Calculated properties

We ran DFT (r2SCAN) on Ga₃PAs₂ in I4̄m2 (+1.2% biaxial strain in the (001) plane) and found that its strain normal to the (001) plane is -1.044 %. We ran hybrid DFT (HSE06) on scandium niobate (ScNbO₄) in Cmc2₁ (+1.6% biaxial strain in the (001) plane) and found that its strain normal to the (001) plane is -0.792 %. When In₂AlP₂As in I4̄m2 (-1.6% biaxial strain in the (001) plane) is calculated with DFT (r2SCAN), the strain normal to the (001) plane is 1.695 %. When barium trisulfide (BaS₃) in P4̄2₁m (+1.5% biaxial strain in the (001) plane) is calculated with hybrid DFT (HSE06), the strain normal to the (001) plane is -0.854 %. We ran DFT (r2SCAN) on ZrAgGa₂ in P4/mmm (+1.5% biaxial strain in the (001) plane) and found that its strain normal to the (001) plane is -1.365 %. We ran DFT (r2SCAN) on ordered MgS₀.₅Se₀.₅ in I4̄2d (-2% biaxial strain in the (001) plane) and found that its strain normal to the (001) plane is 2.661 %. We ran DFT (r2SCAN) on K2NiF4-type Ba₂ZrO₄ (-3% biaxial strain in the (001) plane) and found that its strain normal to the (001) plane is 2.256 %. When zinc tin phosphide (ZnSnP₂) in P4̄m2 (-1% biaxial strain in the (001) plane) is calculated with DFT (r2SCAN), the strain normal to the (001) plane is 0.961 %. When CaCuTeF in P4/nmm (+0.75% biaxial strain in the (001) plane) is calculated with hybrid DFT (HSE06), the strain normal to the (001) plane is -0.813 %. When Al₂Se₅ in I4/m (+0.5% biaxial strain in the (001) plane) is calculated with DFT (r2SCAN), the strain normal to the (001) plane is -0.148 %. We ran DFT (r2SCAN) on MgSeO4 in I-4 (-0.75% biaxial strain in the (001) plane) and found that its strain normal to the (001) plane is 0.853 %. When Sr3PbSe4 in P4/mmm (+1% biaxial strain in the (001) plane) is calculated with DFT (r2SCAN), the strain normal to the (001) plane is -0.283 %. When ordered Sc₀.₅In₀.₅N in I4₁/amd (-0.75% biaxial strain in the (001) plane) is calculated with DFT (r2SCAN), the strain normal to the (001) plane is 0.657 %. When ordered CuIn₀.₅Ga₀.₅Te₂ in I4̄2m (+0.5% biaxial strain in the (001) plane) is calculated with DFT (r2SCAN), the strain normal to the (001) plane is -0.572 %. When Ba2SrRuO6 in I4/m (-0.5% biaxial strain in the (001) plane) is calculated with DFT (r2SCAN) (remark: not the ground state), the strain normal to the (001) plane is 0.384 %. When FeCoNi₂ in P4/mmm (+1% biaxial strain in the (001) plane) is calculated with DFT (r2SCAN), the strain normal to the (001) plane is -0.972 %. We ran hybrid DFT (HSE06) on Al₄NPAs₂ in P4̄2m (-1% biaxial strain in the (001) plane) and found that its strain normal to the (001) plane is 0.951 %. We ran DFT (r2SCAN) on Ta₃Nb₄ in I4/mmm (-2.4% biaxial strain in the (001) plane) and found that its strain normal to the (001) plane is 2.842 %. When silver zinc phosphate (AgZnPO₄) in I4̄ (-0.8% biaxial strain in the (001) plane) is calculated with DFT (r2SCAN), the strain normal to the (001) plane is 1.313 %. We ran DFT (r2SCAN) on chalcopyrite BeGeN₂ (+1.6% biaxial strain in the (001) plane) and found that its strain normal to the (001) plane is -1.272 %. We ran DFT (r2SCAN) on KCuCl₂ in I4̄2d (-1.5% biaxial strain in the (001) plane) and found that its strain normal to the (001) plane is 2.667 %. We ran hybrid DFT (HSE06) on MgCd4Te5 in I-4m2 (-1% biaxial strain in the (001) plane) and found that its strain normal to the (001) plane is 1.291 %. We ran DFT (r2SCAN) on YInAl₂N₄ in I4̄ (+4.5% biaxial strain in the (001) plane) and found that its strain normal to the (001) plane is -8.777 %. We ran DFT (r2SCAN) on Ni8Sn in I4/mmm (+1.5% biaxial strain in the (001) plane) and found that its strain normal to the (001) plane is -1.787 %.